Compound, Symmetry, System, Method, Volume per atom [Å³/atom]
Li3SbS4, I4/mmm, at 3 GPa, SevenNet-l3i5 (machine-learned potential), 16.9
ordered Ge0.5Si3.5C, Imm2, -, r2SCAN, 15.8